First-principles data

When rhombohedral InBiS2 in R-3m is calculated with WC, the formation energy is -0.46 eV/atom.
We ran PET-OMAD-S (machine-learned potential) on hexagonal TiTaAl in P6_3/mmc and found that its formation energy is -0.27 eV/atom.
When orthorhombic Ag2InAsS4 in Aem2 is calculated with PET-MAD-S 1.6 (machine-learned potential), the formation energy is -0.32 eV/atom.
When rhombohedral FePdSe4 in R-3 is calculated with r2SCAN+rVV10 (remark: doubtful: it includes the strain energy of another functional's geometry), the formation energy is -0.25 eV/atom.
We ran PET-OMat-S (machine-learned potential) on orthorhombic Ti2NbVSi4 in Pmmm and found that its formation energy is -0.43 eV/atom.
When orthorhombic ZrWCr4 in Pmma is calculated with r²SCAN (remark: doubtful: it includes the strain energy of another functional's geometry), the formation energy is 0.24 eV/atom.
When C18H10Cl2Sb2 in P21/c is calculated with r2SCAN+D3(BJ), the formation energy is 0.07 eV/atom.
We ran r²SCAN on Sr3Ag2Zn2P4 in P-3m1 and found that its formation energy is -0.83 eV/atom.
We ran PBEsol on tetragonal LaFeGa5 in P4/mmm (remark: not the ground state; doubtful) and found that its formation energy is -0.39 eV/atom.
We ran PET-OMAD-S (machine-learned potential) on La4SbP2Te in P2/m and found that its formation energy is -1.39 eV/atom.
When rhombohedral Sn5Si2C7 in R3m is calculated with r2SCAN+rVV10, the formation energy is 0.75 eV/atom.
We ran mBEEF on LiIr2NaO6 in R3 and found that its formation energy is -1.13 eV/atom.
We ran MACE-MPA-0 (machine-learned potential) on orthorhombic FeCo4Ga3 in Pmmm and found that its formation energy is -0.23 eV/atom.
When monoclinic Ir3Pt2Ag in Cm is calculated with SevenNet-0 (machine-learned potential), the formation energy is 0.13 eV/atom.
We ran PET-OMat-S (machine-learned potential) on monoclinic Zr4HfAlN6 in C2/m and found that its formation energy is -1.37 eV/atom.
We ran PBEsol on trigonal Li2SrO2 in P-3m1 and found that its formation energy is -2.21 eV/atom.